Calculated properties

the reaction Mo((CH3)3CN)(N(CH3)2)2* → Mo(N(CH3)2)2* + (CH3)3CN* on Si-terminated hexagonal MoSi2(10-11)
functional: r²SCAN+rVV10//rev-vdW-DF2
remark: this method puts whole depositions too far uphill
reaction energy (each species adsorbed separately): -0.64 eV

ScSi(010) surface reaction cyclo[CH(SiH₃)CHCHCHCH](ad) → cyclo[CH(SiH₂)CHCHCHCH](ad) + H(ad) (Sc/Si-terminated, axis convention c < a < b)
functional: rev-vdW-DF2
remark: not checked against measurements; the program warned about an electronic state
reaction energy (each species adsorbed separately): -0.13 eV

decomposition of adsorbed Sc(CH₃)Cl₂ to adsorbed ScCl₂ and adsorbed CH₃ on Al/Sc-terminated Al₃Sc(111)
functional: optB88-vdW//rev-vdW-DF2
remark: this method puts whole depositions too far uphill
reaction energy (each species adsorbed separately): 0.11 eV

AlH₃Cl* + Rh(CO)₂* → RhH(CO)₂* + AlH₂Cl* on RhAl(110) (Al/Rh termination)
functional: RPBE//rev-vdW-DF2
remark: this method puts whole depositions too far uphill
reaction energy (each species adsorbed separately): -0.28 eV